{"compound": "CaMn7O12", "space_group": "Im-3, No. 204", "method": "r²SCAN", "remark": "not the ground state", "D(E) averaged from about 0.4 eV below to about 0.4 eV above EF [states/eV per atom]": 0.149, "spin polarization around the Fermi energy [%]": 99.91, "maximum local spin moment [μ_B]": 3.858}
{"compound": "Ti3Pt5", "space_group": "P2/m", "method": "HSE06", "D(E) averaged from about 0.4 eV below to about 0.4 eV above EF [states/eV per atom]": 0.485, "maximum local spin moment [μ_B]": 0.684}
{"compound": "La4FeCuCo2Ge8", "space_group": "Cm, No. 8", "system": "at 2.5 GPa", "method": "r²SCAN", "D(E) averaged from about 0.4 eV below to about 0.4 eV above EF [states/eV per atom]": 0.500}
{"compound": "Au2B", "space_group": "Pnnm, No. 58", "system": "at 4 GPa", "method": "r²SCAN-L", "D(E) averaged from about 0.4 eV below to about 0.4 eV above EF [states/eV per atom]": 0.309}
{"compound": "Hf4CN2", "space_group": "P-1", "method": "HSE06", "D(E) averaged from about 0.4 eV below to about 0.4 eV above EF [states/eV per atom]": 0.229}
{"compound": "BaMgAu2Zn", "space_group": "C2, No. 5", "method": "optB88-vdW", "D(E) averaged from about 0.4 eV below to about 0.4 eV above EF [states/eV per atom]": 0.450}
{"compound": "URuB4", "space_group": "Cmmm, No. 65", "system": "+3% axial strain along [001] at fixed cross-section", "method": "r²SCAN", "D(E) averaged from about 0.4 eV below to about 0.4 eV above EF [states/eV per atom]": 0.892, "strain energy Es [meV per atom]": 11.90, "uniaxial tensile stress (negative in compression) [GPa]": 12.10}
{"compound": "TaRhGa", "space_group": "Pnma, No. 62", "system": "at the lattice parameters of ScRhGa", "method": "HSE06", "D(E) averaged from about 0.4 eV below to about 0.4 eV above EF [states/eV per atom]": 0.491}
{"compound": "Y5O7", "space_group": "C2/m, No. 12", "system": "+4.5% [010] uniaxial strain", "method": "PBEsol", "D(E) averaged from about 0.4 eV below to about 0.4 eV above EF [states/eV per atom]": 0.169, "strain energy Es [meV per atom]": 19.64, "uniaxial tensile stress (negative in compression) [GPa]": 10.25}
{"compound": "InZrN2", "space_group": "Imma", "method": "LDA", "D(E) averaged from about 0.4 eV below to about 0.4 eV above EF [states/eV per atom]": 0.295}
{"compound": "Hf3ZrPd4Ge4", "space_group": "Cm, No. 8", "system": "+1% [100] uniaxial strain", "method": "PBEsol", "D(E) averaged from about 0.4 eV below to about 0.4 eV above EF [states/eV per atom]": 0.267, "strain energy Es [meV per atom]": 0.871, "uniaxial tensile stress (negative in compression) [GPa]": 1.656}
{"compound": "Ti2Mo2SSe7", "space_group": "P3m1, No. 156", "method": "SOGGA", "D(E) averaged from about 0.4 eV below to about 0.4 eV above EF [states/eV per atom]": 0.299}
{"compound": "GaAs5", "space_group": "Cc, No. 9", "system": "at 4 GPa", "method": "r²SCAN-L", "D(E) averaged from about 0.4 eV below to about 0.4 eV above EF [states/eV per atom]": 0.311}
{"compound": "TaV3Co4Ge4", "space_group": "Cm, No. 8", "method": "HSE12", "D(E) averaged from about 0.4 eV below to about 0.4 eV above EF [states/eV per atom]": 0.216}
{"compound": "Ti6MoCu", "space_group": "Cmmm, No. 65", "method": "r²SCAN", "D(E) averaged from about 0.4 eV below to about 0.4 eV above EF [states/eV per atom]": 1.256, "energy relative to the I4/mmm ordering [meV per atom]": 1.540}
{"compound": "LaPtNi3Pd", "space_group": "Imma, No. 74", "method": "HSE06", "D(E) averaged from about 0.4 eV below to about 0.4 eV above EF [states/eV per atom]": 0.622}
{"compound": "Hf3PtS4Te4", "space_group": "P2/m, No. 10", "system": "(100) biaxial strain, ε = +3%", "method": "rev-vdW-DF2", "D(E) averaged from about 0.4 eV below to about 0.4 eV above EF [states/eV per atom]": 0.309, "strain energy Es [meV per atom]": 14.18, "average of the two in-plane principal stresses (tension taken as positive) [GPa]": 2.905}
{"compound": "ordered Pd5Se0.5S3.5", "space_group": "P1, No. 1", "method": "OFR2", "D(E) averaged from about 0.4 eV below to about 0.4 eV above EF [states/eV per atom]": 0.439}
{"compound": "Ta2WNbSe8", "space_group": "P-6m2", "method": "r²SCAN+rVV10", "D(E) averaged from about 0.4 eV below to about 0.4 eV above EF [states/eV per atom]": 0.516}
{"compound": "Ti3TaAl2N2", "space_group": "P-3m1, No. 164", "system": "-1.5% [11-20] uniaxial strain", "method": "r²SCAN", "D(E) averaged from about 0.4 eV below to about 0.4 eV above EF [states/eV per atom]": 0.362, "strain energy Es [meV per atom]": 2.995, "uniaxial tensile stress (negative in compression) [GPa]": -4.765}
{"compound": "Au6InGe", "space_group": "Cmmm, No. 65", "method": "MGGAC", "D(E) averaged from about 0.4 eV below to about 0.4 eV above EF [states/eV per atom]": 0.320}
{"compound": "Sr3CoZnO6", "space_group": "R-3c, No. 167", "system": "ferromagnetic order", "method": "r²SCAN", "D(E) averaged from about 0.4 eV below to about 0.4 eV above EF [states/eV per atom]": 0.266, "spin polarization around the Fermi energy [%]": -95.23, "maximum local spin moment [μ_B]": 0.759}
{"compound": "Co4IrPtNi2Al8", "space_group": "Fmm2, No. 42", "system": "at the lattice parameters of Ru4IrPtNi2Al8", "method": "LDA", "D(E) averaged from about 0.4 eV below to about 0.4 eV above EF [states/eV per atom]": 0.595, "spin polarization around the Fermi energy [%]": 0.85, "maximum local spin moment [μ_B]": 0.309}
{"compound": "TiW2CrN4", "space_group": "P3m1, No. 156", "system": "P3m1 configuration, 9% heteroatomic pairs", "method": "r²SCAN", "D(E) averaged from about 0.4 eV below to about 0.4 eV above EF [states/eV per atom]": 0.529}
{"compound": "Ni12AlBi3", "space_group": "P4/mmm, No. 123", "method": "HSEsol", "D(E) averaged from about 0.4 eV below to about 0.4 eV above EF [states/eV per atom]": 0.395}
{"compound": "UOsGa5", "space_group": "P4/mmm", "method": "optB88-vdW+SOC", "D(E) averaged from about 0.4 eV below to about 0.4 eV above EF [states/eV per atom]": 0.819, "maximum local spin moment [μ_B]": 1.272, "largest orbital moment magnitude on any atom [μ_B]": 1.304}
{"compound": "W3VS7Te", "space_group": "P3m1", "system": "spins alternating (10-10) planes", "method": "rev-vdW-DF2", "D(E) averaged from about 0.4 eV below to about 0.4 eV above EF [states/eV per atom]": 0.260, "maximum local spin moment [μ_B]": 0.001, "ΔE with respect to the FM-initialized state [meV per V atom]": 48.70}
{"compound": "HfTa2Pt2S10", "space_group": "C2/m, No. 12", "system": "(001) in-plane biaxial strain of +4.5%, no out-of-plane cell relaxation", "method": "LDA", "D(E) averaged from about 0.4 eV below to about 0.4 eV above EF [states/eV per atom]": 0.350}
{"compound": "CoPd2", "space_group": "Immm, No. 71", "system": "AFM ↑↓↑↓", "method": "BEEF-vdW", "D(E) averaged from about 0.4 eV below to about 0.4 eV above EF [states/eV per atom]": 1.389, "maximum local spin moment [μ_B]": 2.058}
{"compound": "V2MoSe6", "space_group": "P1, No. 1", "system": "P1 ordered phase", "method": "r²SCAN+D3(BJ)", "D(E) averaged from about 0.4 eV below to about 0.4 eV above EF [states/eV per atom]": 0.432, "energy relative to the C2/m ordering [meV per atom]": 1.455}
{"compound": "U2Co3Si", "space_group": "P63/mmc", "system": "+1.2% biaxial strain in the (0001) plane", "method": "LDA", "D(E) averaged from about 0.4 eV below to about 0.4 eV above EF [states/eV per atom]": 1.642, "maximum local spin moment [μ_B]": 0.000}
{"compound": "TiMo2TaS8", "space_group": "P-6m2, No. 187", "system": "+1.6% [1-100] uniaxial strain", "method": "WC", "D(E) averaged from about 0.4 eV below to about 0.4 eV above EF [states/eV per atom]": 0.303}